Simulation summary

| Crystal | Space group | Case | Functional | Work function [eV] |
|---|---|---|---|---|
| Ta2Co2Al | P4/mbm | (100) surface, 6.8 Å film | AM05 | 3.74 |
| AuSn2Bi | R-3m | (11-20) surface, 6.4 Å film | DFT-r2SCAN | 4.24 |
| orthorhombic InZrSb2(010) surface | No. 38 | d_slab = 7.9 Å | DFT-r2SCAN | 4.40 |
| In5NiY3 | - | (10-10)-cut slab, film thickness ~13 Å, plane indexed on the ordered lattice, Cd replacing the outermost In atoms | DFT (LDA) | 3.14 |
| tetragonal ordered Hf0.5Zr0.5Ag(110) surface | No. 99 | d_slab = 4.8 Å | DFT-HSE06 | 3.99 |
| trigonal Al3Pt2(11-20) surface | No. 164 | d_slab = 4.2 Å | vdW-DF-cx | 4.70 |
| tetragonal Ni3Pt(100) surface | No. 139 | d_slab = 3.6 Å | DFT-r2SCAN | 5.19 |
| Nb2IrPd | - | (110) film, about 8 Å thick, with V for the outermost Nb | DFT-r2SCAN | 4.37 |
| cubic TlHgYMg(110) surface | No. 216 | d_slab = 7.6 Å | DFT-PBEsol | 3.92 |
| Mg2LaZn4 | I4/mmm | (100) surface, 10.4 Å film | DFT-r2SCAN | 4.16 |
| hexagonal InCuSc(10-10) surface | No. 189 | d_slab = 19.0 Å | DFT (LDA) | 3.55 |
| InCuAuY | - | (110)-cut slab, thickness ≈ 10 Å, Pt substituted for the outermost Au | DFT-PBEsol | 3.73 |